amorphous Si51Al49 oxynitride with 12% N by r²SCAN+rVV10 (remark: a learned potential made the glass) -> specific heat capacity in the harmonic approximation at 500 K 0.989 J/(g K), specific heat capacity in the harmonic approximation at 600 K 1.05 J/(g K)
amorphous In0.49Zn0.26Sn0.25O1.495 by r²SCAN+rVV10 (remark: a learned potential made the glass) -> specific heat capacity in the harmonic approximation at 500 K 0.445 J/(g K), specific heat capacity in the harmonic approximation at 600 K 0.458 J/(g K)
amorphous Si80Ti20 oxide by r²SCAN+rVV10 (remark: a learned potential made the glass; the cells have voids) -> specific heat capacity in the harmonic approximation at 500 K 0.930 J/(g K), specific heat capacity in the harmonic approximation at 600 K 0.988 J/(g K)
amorphous HfO2-SiO2-La2O3 (29.7 mol% SiO2 and 14.3 mol% La2O3, balance HfO2) by r²SCAN+rVV10 (remark: a learned potential made the glass) -> specific heat capacity in the harmonic approximation at 100 K 0.143 J/(g K), specific heat capacity in the harmonic approximation at 150 K 0.209 J/(g K), specific heat capacity in the harmonic approximation at 200 K 0.260 J/(g K), specific heat capacity in the harmonic approximation at 250 K 0.299 J/(g K), specific heat capacity in the harmonic approximation at 300 K 0.328 J/(g K), specific heat capacity in the harmonic approximation at 400 K 0.368 J/(g K)
amorphous Fe75B20Ni5 by r2SCAN meta-GGA (remark: a learned potential made the glass) -> specific heat capacity in the harmonic approximation at 500 K 0.501 J/(g K), specific heat capacity in the harmonic approximation at 600 K 0.510 J/(g K)
amorphous Si0.59Al0.41O0.57N0.82 by r²SCAN+rVV10 (remark: a learned potential made the glass) -> specific heat capacity in the harmonic approximation at 100 K 0.193 J/(g K), specific heat capacity in the harmonic approximation at 150 K 0.352 J/(g K), specific heat capacity in the harmonic approximation at 200 K 0.498 J/(g K), specific heat capacity in the harmonic approximation at 250 K 0.623 J/(g K), specific heat capacity in the harmonic approximation at 300 K 0.727 J/(g K), specific heat capacity in the harmonic approximation at 400 K 0.880 J/(g K)
amorphous Ta67N33 by r2SCAN meta-GGA (remark: a learned potential made the glass; some cells are partly ordered) -> specific heat capacity in the harmonic approximation at 500 K 0.185 J/(g K), specific heat capacity in the harmonic approximation at 600 K 0.189 J/(g K)
amorphous Ge0.3As0.4Se0.3 by r²SCAN+rVV10 (remark: a learned potential made the glass) -> specific heat capacity in the harmonic approximation at 500 K 0.324 J/(g K), specific heat capacity in the harmonic approximation at 600 K 0.326 J/(g K)
amorphous Si68N32 at 2.447 g/cm³ by r²SCAN+rVV10 (remark: a learned potential made the glass) -> specific heat capacity in the harmonic approximation at 500 K 0.899 J/(g K), specific heat capacity in the harmonic approximation at 600 K 0.941 J/(g K)
amorphous Fe62B26Nb12 by r2SCAN meta-GGA (remark: a learned potential made the glass) -> specific heat capacity in the harmonic approximation at 500 K 0.479 J/(g K), specific heat capacity in the harmonic approximation at 600 K 0.489 J/(g K)
amorphous Te33Se28Ge25As14 by r²SCAN+rVV10 (remark: a learned potential made the glass) -> specific heat capacity in the harmonic approximation at 100 K 0.195 J/(g K), specific heat capacity in the harmonic approximation at 150 K 0.228 J/(g K), specific heat capacity in the harmonic approximation at 200 K 0.244 J/(g K), specific heat capacity in the harmonic approximation at 250 K 0.252 J/(g K), specific heat capacity in the harmonic approximation at 300 K 0.257 J/(g K), specific heat capacity in the harmonic approximation at 400 K 0.262 J/(g K)
amorphous In0.74Ga0.26O1.5 by r²SCAN+rVV10 (remark: a learned potential made the glass) -> specific heat capacity in the harmonic approximation at 100 K 0.173 J/(g K), specific heat capacity in the harmonic approximation at 150 K 0.250 J/(g K), specific heat capacity in the harmonic approximation at 200 K 0.310 J/(g K), specific heat capacity in the harmonic approximation at 250 K 0.353 J/(g K), specific heat capacity in the harmonic approximation at 300 K 0.384 J/(g K), specific heat capacity in the harmonic approximation at 400 K 0.423 J/(g K)
amorphous Ta60Zr32Si8 oxide by r²SCAN+rVV10 (remark: a learned potential made the glass) -> specific heat capacity in the harmonic approximation at 100 K 0.143 J/(g K), specific heat capacity in the harmonic approximation at 150 K 0.213 J/(g K), specific heat capacity in the harmonic approximation at 200 K 0.268 J/(g K), specific heat capacity in the harmonic approximation at 250 K 0.309 J/(g K), specific heat capacity in the harmonic approximation at 300 K 0.341 J/(g K), specific heat capacity in the harmonic approximation at 400 K 0.382 J/(g K)
amorphous Fe63Si18B12Nb7 by r2SCAN meta-GGA (remark: a learned potential made the glass) -> specific heat capacity in the harmonic approximation at 100 K 0.231 J/(g K), specific heat capacity in the harmonic approximation at 150 K 0.330 J/(g K), specific heat capacity in the harmonic approximation at 200 K 0.390 J/(g K), specific heat capacity in the harmonic approximation at 250 K 0.426 J/(g K), specific heat capacity in the harmonic approximation at 300 K 0.449 J/(g K), specific heat capacity in the harmonic approximation at 400 K 0.476 J/(g K)
amorphous Fe71B24W5 by r2SCAN meta-GGA (remark: a learned potential made the glass) -> specific heat capacity in the harmonic approximation at 500 K 0.453 J/(g K), specific heat capacity in the harmonic approximation at 600 K 0.462 J/(g K)
amorphous HfO2-Sc2O3-Al2O3-La2O3 (15.5 mol% Sc2O3, 12.8 mol% Al2O3 and 6.8 mol% La2O3, balance HfO2) by r²SCAN+rVV10 (remark: a learned potential made the glass) -> specific heat capacity in the harmonic approximation at 500 K 0.424 J/(g K), specific heat capacity in the harmonic approximation at 600 K 0.439 J/(g K)
amorphous Li2O-doped SiO2 (17 mol% Li2O) by r²SCAN+rVV10 (remark: a learned potential made the glass) -> specific heat capacity in the harmonic approximation at 100 K 0.294 J/(g K), specific heat capacity in the harmonic approximation at 150 K 0.471 J/(g K), specific heat capacity in the harmonic approximation at 200 K 0.619 J/(g K), specific heat capacity in the harmonic approximation at 250 K 0.740 J/(g K), specific heat capacity in the harmonic approximation at 300 K 0.840 J/(g K), specific heat capacity in the harmonic approximation at 400 K 0.989 J/(g K)
amorphous Si55Y40B5 oxynitride with 43% N by r²SCAN+rVV10 (remark: a learned potential made the glass) -> specific heat capacity in the harmonic approximation at 100 K 0.200 J/(g K), specific heat capacity in the harmonic approximation at 150 K 0.312 J/(g K), specific heat capacity in the harmonic approximation at 200 K 0.405 J/(g K), specific heat capacity in the harmonic approximation at 250 K 0.481 J/(g K), specific heat capacity in the harmonic approximation at 300 K 0.542 J/(g K), specific heat capacity in the harmonic approximation at 400 K 0.630 J/(g K)
amorphous Co71B23Ta6 by r2SCAN meta-GGA (remark: a learned potential made the glass) -> specific heat capacity in the harmonic approximation at 100 K 0.198 J/(g K), specific heat capacity in the harmonic approximation at 150 K 0.280 J/(g K), specific heat capacity in the harmonic approximation at 200 K 0.330 J/(g K), specific heat capacity in the harmonic approximation at 250 K 0.363 J/(g K), specific heat capacity in the harmonic approximation at 300 K 0.385 J/(g K), specific heat capacity in the harmonic approximation at 400 K 0.410 J/(g K)
amorphous Sb18Te52Se30 by r²SCAN+rVV10 (remark: a learned potential made the glass) -> specific heat capacity in the harmonic approximation at 100 K 0.183 J/(g K), specific heat capacity in the harmonic approximation at 150 K 0.203 J/(g K), specific heat capacity in the harmonic approximation at 200 K 0.211 J/(g K), specific heat capacity in the harmonic approximation at 250 K 0.215 J/(g K), specific heat capacity in the harmonic approximation at 300 K 0.217 J/(g K), specific heat capacity in the harmonic approximation at 400 K 0.219 J/(g K)
amorphous As28Ge8Se59S5 by r²SCAN+rVV10 (remark: a learned potential made the glass) -> specific heat capacity in the harmonic approximation at 100 K 0.226 J/(g K), specific heat capacity in the harmonic approximation at 150 K 0.271 J/(g K), specific heat capacity in the harmonic approximation at 200 K 0.294 J/(g K), specific heat capacity in the harmonic approximation at 250 K 0.307 J/(g K), specific heat capacity in the harmonic approximation at 300 K 0.314 J/(g K), specific heat capacity in the harmonic approximation at 400 K 0.322 J/(g K)
amorphous Hf47Zr28Ta13Al12 oxide by r²SCAN+rVV10 (remark: a learned potential made the glass) -> specific heat capacity in the harmonic approximation at 500 K 0.394 J/(g K), specific heat capacity in the harmonic approximation at 600 K 0.408 J/(g K)
amorphous Hf51Al34Ti15 oxide by r²SCAN+rVV10 (remark: a learned potential made the glass) -> specific heat capacity in the harmonic approximation at 500 K 0.450 J/(g K), specific heat capacity in the harmonic approximation at 600 K 0.468 J/(g K)
amorphous Si0.4Al0.38B0.22O1.3N0.27 by r²SCAN+rVV10 (remark: a learned potential made the glass) -> specific heat capacity in the harmonic approximation at 500 K 1.03 J/(g K), specific heat capacity in the harmonic approximation at 600 K 1.10 J/(g K)